Computed values

Within transition-state theory on ωB97M-V//r2SCAN+rVV10, the reaction N-SiH(NMe2)2* + NH3 → N-SiH(NH2)(NMe2)* + HNMe2 (co-reactant's ligand exchange; following N-H* + SiH(NMe2)3 → N-SiH(NMe2)2* + HNMe2; the grafted Si is bonded to one NH of the surface) on β-Si3N4(0001), surface coverage 6.0 NH2 nm⁻² and 6.0 NH nm⁻² (1.50 nm² cell) (remark: r2SCAN+rVV10 missed its lab check on barriers) is found to have a log10 of the rate of crossing the barrier in s⁻¹ (from the gas at 1 Torr, per free site, 100 °C) of -17.8, a log10 of the rate of crossing the barrier in s⁻¹ (from the gas at 1 Torr, per free site, 200 °C) of -13.8, a log10 of the rate of crossing the barrier in s⁻¹ (from the gas at 1 Torr, per free site, 300 °C) of -11.1, a log10 of the rate of crossing the barrier in s⁻¹ (from the gas at 1 Torr, per free site, 400 °C) of -9.2, a log10 of the rate constant of crossing the barrier in s⁻¹ (from the adsorbed state, 100 °C) of -12.2 and a log10 of the rate constant of crossing the barrier in s⁻¹ (from the adsorbed state, 200 °C) of -7.3.